PBE gives the point defect V_Hf^0 (next to 2 S and 4 Se) in HfSSe (P2/m, No. 10) (24-atom cell, from the pure elements) (remark: doubtful: it includes the strain energy of another functional's geometry) a defect formation enthalpy ΔH_f of 7.56 eV.
revPBE gives the point defect Vac_K^0 in VSc3KP4 (P-43m, No. 215) (36-atom cell, from the pure elements) (remark: doubtful: it includes the strain energy of another functional's geometry) a defect formation enthalpy ΔH_f of 1.27 eV.